First-principles data

Calculations on a surface Ru atom (bonded to 9 Ru, and to N of the adsorbate; level with the adsorbate-free surface's top heavy atom) beside intact adsorbed pyridine on clean Ru(0001) (areal coverage of 0.99 per square nanometer) with r2SCAN+rVV10 yield a Ru-Ru bond length (min) of 2.58 Å, a longest Ru–Ru bond length of 2.78 Å and a distance from surface Ru to the bonded N atom of the adsorbate of 2.08 Å.